Simulation summary

Formula  Symmetry  Functional  Result
B2AsS  P-3m1  r2SCAN+rVV10  energy separation between the highest and second-highest valence bands at the VBM k-point 0.00 eV; minimum interband spacing to the next-higher band over near-edge electron states 0.07 eV; minimum splitting between the top two valence bands near the VBM 0.00 eV
Li4CaN2  I41/amd  DFT-r2SCAN  energy separation between the highest and second-highest valence bands at the VBM k-point 0.21 eV; minimum interband spacing to the next-higher band over near-edge electron states 1.23 eV; minimum splitting between the top two valence bands near the VBM 0.09 eV; absolute CBM offset between spin channels 0.00 eV; splitting between the spin-up and spin-down valence band maxima 0.00 eV; max(⟨me*⟩, ⟨mh*⟩) 3.37 m_e
Cd5Te4Cl2  R3m  r2SCAN+rVV10  energy separation between the highest and second-highest valence bands at the VBM k-point 0.00 eV; minimum interband spacing to the next-higher band over near-edge electron states 0.94 eV; minimum splitting between the top two valence bands near the VBM 0.00 eV; absolute CBM offset between spin channels 0.00 eV; splitting between the spin-up and spin-down valence band maxima 0.00 eV